Calculated properties

We ran DD-PBE0 on HSE06 geometries on a defect pair of a Mg dopant on a Si site and an O dopant on a N site (Mg_Si–O_N) in beta-N4Si3 in P6_3/m, no. 176 (charge 0, spin 1/2, on the N site with 3 Si at a mean 1.74 Å, about C1 symmetry, nucleus: O with 2 Si at 1.68 to 1.70 Å and 1 Mg at 1.96 Å, part of the defect, 3.2 Å from the atom with the most spin) and found that its isotropic ¹⁷O hyperfine coupling a is 1.57 MHz, its axial ¹⁷O hyperfine coupling b (A∥ = a + 2b) is -0.23 MHz, its quadrupole coupling eQVzz/h of ¹⁷O is -5.31 MHz and its net spin on the atom (in its Voronoi cell) is -0.001 electrons.
We ran r²SCAN on a freestanding [110]-oriented nanowire, 1.27 nm in diameter, of Mo in Im-3m, no. 229 (36 atoms per unit cell) and found that its density of states at the Fermi level is 0.936 states/(eV atom).
We ran r2SCAN+rVV10 on the band of the bend of OH bonded to Si (mixed with the rock of CH3 bonded to N; the highest in wavenumber of 3 such; one mode per cell) at the reacting site before the step O-H* + O-SiMe2(NMe2)* → (O)2SiMe2* + HNMe2 (earlier: SiMe2(NMe2)2 binds at O-H and loses NMe2 as HNMe2) on amorphous SiO2 surface model (OH coverage = 4.1 nm⁻²) (cell area 1.5 nm²) (remark: such values missed their lab check in r2SCAN+rVV10; one small patch, and a learned potential made the glass) and found that its harmonic wavenumber is 1143 cm-1.
When O-deficient, La-doped monoclinic ZrO2 (P21/c), 6.25% of cation sites holding La and 1.56% of O sites empty for charge neutrality (coherent with the (111) plane of the polar phase at 0% biaxial strain, in its own most stable orientation, one SQS supercell (Zr30La2O63)) is calculated with r2SCAN+rVV10 (remark: the monoclinic phase is strongly distorted), the mean Bader charge of La is 2.12 e, the mean Bader charge of Zr is 2.67 e and the mean Bader charge of O is -1.34 e.
When a S dopant on a C site (S_C) in 4H-CSi (4H polytype, charge +2, on the C site with 4 Si at 1.88 to 1.90 Å, atom: Si with 3 C at 1.83 to 1.84 Å and 1 S at 2.18 Å, 2.2 Å from the defect) is calculated with r2SCAN ΔSCF (remark: such values missed their lab check; the frozen core may make Si's shifts 10 to 20% too large), the core-level Si 2p binding-energy shift (relative to the same site in the perfect crystal) is 1.38 eV, the core-level Si 2p binding-energy shift (relative to the mean over Si's sites in the perfect crystal) is 1.36 eV, the initial-state part of the Si 2p shift (relative to the same site in the perfect crystal) is 1.39 eV and the final-state (screening) part of the Si 2p shift (relative to the same site in the perfect crystal) is -0.01 eV.
We ran r2SCAN+rVV10 on Hf(MeCp)2Me(OMe) adsorbed on amorphous HfO2 with 6.7 OH per nm² (molecular adsorption, coverage 0.42 nm⁻²) (remark: one small patch, and a learned potential made the glass) and found that its deformation energy of the surface is 0.08 eV, its deformation energy of the adsorbate is 0.12 eV, its interaction energy of the deformed adsorbate and surface is -1.71 eV and its nonlocal dispersion term of the adsorption energy is -0.85 eV.
When an m-Hf0.5Zr0.5O2 (011) slab in vacuum (P21/c, 8 cation layers) (hafnium planes alternating with zirconium planes, each surface carrying 1 NH in place of 1 O per 38 Å² cell) is calculated with r2SCAN+rVV10 (remark: not checked against measurements), the surface energy (mean of both faces, relative to the crystal and free NH3 and H2O at 0 K) is 2.32 J/m2, the energy relative to the bulk monoclinic (P21/c) phase and free NH3 and H2O at 0 K is 679.9 meV per cation and the energy change from the bare film (per O replaced by NH, taking up NH3 and giving off H2O, negative if favorable) is 1.009 eV.
We ran ωB97M-V//ωB97X-D3(BJ) on the gas-phase ion-pair formation e⁻ + C3H6 → allyl⁺ + H⁻ + e⁻ (parent molecule: propene, allyl: allyl radical) (remark: not checked against measurements) and found that its thermochemical threshold energy at 0 K is 10.95 eV.
We ran RPBE on a Co dopant on a Cu site (Co_Cu) in AlCu in C2/m, no. 12 (Cu 2a site, β = 125°) (remark: not checked against measurements) and found that its formation energy relative to that of Co's most stable site (extreme Cu-rich limit, where a native defect costs no energy) is 0.24 eV, its formation energy relative to that of Co's most stable site (extreme Al-rich limit, where a native defect costs no energy) is 0.24 eV and its formation energy relative to that of Co's most stable site (chemical potentials midway between their two extremes) is 0.24 eV.
When HN(CH3)2 adsorbed on Cu(111) is calculated with detailed balance with unit sticking on r2SCAN+rVV10//rev-vdW-DF2 (remark: the same calculation in rev-vdW-DF2 missed its lab check on binding energies), the log10 of the desorption rate constant in s⁻¹ (200 °C) is 6.2, the log10 of the desorption rate constant in s⁻¹ (300 °C) is 7.9 and the log10 of the desorption rate constant in s⁻¹ (400 °C) is 9.2.
We ran r2SCAN+rVV10 on O-deficient, Sc-doped monoclinic Hf0.5Zr0.5O2 (P21/c), 6.25% of cation sites holding Sc and 1.56% of O sites empty for charge neutrality (coherent with the (111) plane of the polar phase at +1% biaxial strain, in its own most stable orientation, one SQS supercell (Hf15Zr15Sc2O63)) and found that its density is 8.063 g/cm³ and its effective polar phonon frequency is 343 cm-1.
We ran r2SCAN+rVV10 on the reaction O-H* + Ti(NMe2)4 → O-Ti(NMe2)3* + HNMe2 (Ti(NMe2)4 = tetrakis(dimethylamido)titanium) on amorphous Al2O3 film surface with an areal OH density of 7.2/nm² (1.11 nm² supercell) (remark: one patch of a glass that a learned potential made; other bonds change too; the slab has a lower form) and found that its Bader charge of the reacting Ti atom at the transition state is 2.09 e and its Bader charge of the reacting N atom at the transition state is -1.22 e.